Calculated properties

- dittmarite-type NH4MnPO4·H2O: r²SCAN+U+rVV10 shifted to the HSE06 gap RI (long-wavelength limit) 1.60, high-frequency dielectric constant 2.57, n at 589 nm 1.62, birefringence in the long-wavelength limit 0.025, birefringence at 589 nm 0.026, Abbe number Vd 69
- Na3InF6 in R-3: r²SCAN shifted to the HSE06 gap RI (long-wavelength limit) 1.37, high-frequency dielectric constant 1.88, n at 589 nm 1.38, birefringence in the long-wavelength limit 0.013, birefringence at 589 nm 0.013, Abbe number Vd 84
- VTl2I4Cl2 in C2/m, No. 12: r²SCAN+U+rVV10 shifted to the HSE06 gap RI (long-wavelength limit) 2.67, high-frequency dielectric constant 7.12, n at 589 nm 2.33, birefringence in the long-wavelength limit 0.230, birefringence at 589 nm 0.217, direct optical absorption onset E_onset at 1 μm⁻¹ 1.34 eV
- PrAl3Br12 in P3121: r²SCAN+rVV10 shifted to the HSE06 gap RI (long-wavelength limit) 1.76, high-frequency dielectric constant 3.11, n at 589 nm 1.80, birefringence in the long-wavelength limit 0.001, birefringence at 589 nm 0.002, Abbe number Vd 32
- Mg2CaBr6 in C2/m, No. 12: r²SCAN+rVV10 shifted to the HSE06 gap RI (long-wavelength limit) 1.82, high-frequency dielectric constant 3.30, n at 589 nm 1.85, birefringence in the long-wavelength limit 0.030, birefringence at 589 nm 0.033, Abbe number Vd 36
- Zn2NaBO4 in I-42m, No. 121: r²SCAN shifted to the HSE06 gap RI (long-wavelength limit) 1.77, high-frequency dielectric constant 3.13, n at 589 nm 1.79, birefringence in the long-wavelength limit 0.021, birefringence at 589 nm 0.021, Abbe number Vd 46
- MgBiNaBr6 in P-31c, No. 163: r²SCAN shifted to the HSE06 gap + SOC RI (long-wavelength limit) 2.07, high-frequency dielectric constant 4.29, n at 589 nm 2.20, birefringence in the long-wavelength limit 0.066, birefringence at 589 nm 0.083, Abbe number Vd 9.8
- Cs2LaNpSe4 in P-3m1: r²SCAN+rVV10 shifted to the HSE06 gap RI (long-wavelength limit) 2.32, high-frequency dielectric constant 5.36, n at 589 nm 2.55, birefringence in the long-wavelength limit 0.216, birefringence at 589 nm 0.400, direct optical absorption onset E_onset at 1 μm⁻¹ 1.76 eV
- Bi3GaO6 in P21/c: r²SCAN shifted to the HSE06 gap RI (long-wavelength limit) 2.51, high-frequency dielectric constant 6.32, n at 589 nm 2.66, birefringence in the long-wavelength limit 0.027, birefringence at 589 nm 0.033, Abbe number Vd 13
- Ra3SrCa2Mo2O12 in P-4m2: r²SCAN shifted to the HSE06 gap RI (long-wavelength limit) 2.14, high-frequency dielectric constant 4.59, n at 589 nm 2.23, birefringence in the long-wavelength limit 0.001, birefringence at 589 nm 0.001, Abbe number Vd 18
- Pu2Tl3SbSe6 in C2/m, No. 12: r²SCAN+rVV10 shifted to the HSE06 gap RI (long-wavelength limit) 3.16, high-frequency dielectric constant 9.98, n at 589 nm 3.84, birefringence in the long-wavelength limit 0.080, birefringence at 589 nm 0.272, direct optical absorption onset E_onset at 1 μm⁻¹ 1.42 eV
- TiK2O3 in Cmcm, No. 63: r²SCAN shifted to the HSE06 gap RI (long-wavelength limit) 1.78, high-frequency dielectric constant 3.18, n at 589 nm 1.81, birefringence in the long-wavelength limit 0.067, birefringence at 589 nm 0.071, Abbe number Vd 36
- NiNa2O3 in Fddd, No. 70: r²SCAN+U shifted to the HSE06 gap RI (long-wavelength limit) 2.46, high-frequency dielectric constant 6.07, n at 589 nm 2.79, birefringence in the long-wavelength limit 0.202, birefringence at 589 nm 0.289, direct optical absorption onset E_onset at 1 μm⁻¹ 2.73 eV
- Mg3Rb4H10 in Cmce, No. 64: r²SCAN shifted to the HSE06 gap RI (long-wavelength limit) 1.70, high-frequency dielectric constant 2.89, n at 589 nm 1.74, birefringence in the long-wavelength limit 0.006, birefringence at 589 nm 0.007, Abbe number Vd 25
- U2PaNa2Se6 in C2/m, No. 12: r²SCAN+rVV10 shifted to the HSE06 gap RI (long-wavelength limit) 3.13, high-frequency dielectric constant 9.82, n at 589 nm 2.11, birefringence in the long-wavelength limit 1.105, birefringence at 589 nm 0.370, direct optical absorption onset E_onset at 1 μm⁻¹ 0.85 eV
- PbKCsBr4 in I4mm, No. 107: r²SCAN shifted to the HSE06 gap + SOC RI (long-wavelength limit) 1.93, high-frequency dielectric constant 3.73, n at 589 nm 2.15, birefringence in the long-wavelength limit 0.093, birefringence at 589 nm 0.268, direct optical absorption onset E_onset at 1 μm⁻¹ 1.99 eV
- TiHfPb2O6 in I4mm, No. 107: r²SCAN shifted to the HSE06 gap + SOC RI (long-wavelength limit) 2.42, high-frequency dielectric constant 5.85, n at 589 nm 2.52, birefringence in the long-wavelength limit 0.018, birefringence at 589 nm 0.023, Abbe number Vd 19
- Cs2CuCl2F4 in I4/mmm: r²SCAN shifted to the HSE06 gap RI (long-wavelength limit) 1.78, high-frequency dielectric constant 3.16, n at 589 nm 1.85, birefringence in the long-wavelength limit 0.520, birefringence at 589 nm 0.664, direct optical absorption onset E_onset at 1 μm⁻¹ 3.59 eV
- OsSe2Br12 in C2/m, No. 12: r²SCAN+rVV10 shifted to the HSE06 gap RI (long-wavelength limit) 2.54, high-frequency dielectric constant 6.46, n at 589 nm 2.93, birefringence in the long-wavelength limit 0.206, birefringence at 589 nm 0.443, direct optical absorption onset E_onset at 1 μm⁻¹ 1.37 eV
- UCa2Cs3S6 in C2/m, No. 12: r²SCAN+rVV10 shifted to the HSE06 gap RI (long-wavelength limit) 2.08, high-frequency dielectric constant 4.31, n at 589 nm 2.16, birefringence in the long-wavelength limit 0.028, birefringence at 589 nm 0.038, Abbe number Vd 18
- C12H12Cl4N2O4 in C2/c, No. 15: r²SCAN+rVV10 shifted to the HSE06 gap RI (long-wavelength limit) 1.72, high-frequency dielectric constant 2.96, n at 589 nm 1.75, birefringence in the long-wavelength limit 0.103, birefringence at 589 nm 0.115, Abbe number Vd 35
- C11H9CdN7O4 in P-1, No. 2: r²SCAN+rVV10 shifted to the HSE06 gap RI (long-wavelength limit) 1.80, high-frequency dielectric constant 3.25, n at 589 nm 1.85, birefringence in the long-wavelength limit 0.378, birefringence at 589 nm 0.423, Abbe number Vd 21
- VCs2Cl6 in I4/mmm, No. 139: r²SCAN+U+rVV10 shifted to the HSE06 gap RI (long-wavelength limit) 1.87, high-frequency dielectric constant 3.51, n at 589 nm 1.96, birefringence in the long-wavelength limit 0.038, birefringence at 589 nm 0.051, direct optical absorption onset E_onset at 1 μm⁻¹ 2.69 eV
- NbCsF6 in R-3, No. 148: r²SCAN shifted to the HSE06 gap RI (long-wavelength limit) 1.53, high-frequency dielectric constant 2.33, n at 589 nm 1.54, birefringence in the long-wavelength limit 0.013, birefringence at 589 nm 0.013, Abbe number Vd 59